Simulation summary

At the HSE06+D3 level, C₁₈H₁₀Cl₂O₂Se₂ (P2₁/c) shows an average distance from the Se site to its 2 nearest neighbors of 1.887 Å.
At the HSE06+D3 level, CAsF₅N₂OSe₂ (P2₁/c) shows an average distance from the Se site to its 2 nearest neighbors of 1.785 Å.
According to HSE06+D3, C₈H₆Se₂ (P2₁/c) has an average distance from the Se site to its 2 nearest neighbors of 1.862 Å.
At the HSE06+D3 level, C14H4Se12 (P21) shows an average distance from the Se site to its 2 nearest neighbors of 1.894 Å.
At the rVV10 level, AsSeI (C2/m) shows an average distance from the Se site to its 2 nearest neighbors of 2.614 Å.
At the r²SCAN+D3(BJ) level, C₃₄H₂₄Se₂ (C2/c) shows an average distance from the Se site to its 2 nearest neighbors of 1.898 Å.